Simulation summary

Ca2LaZn2 [Cmcm]; DFT (r2SCAN); E_f -0.2 eV atom⁻¹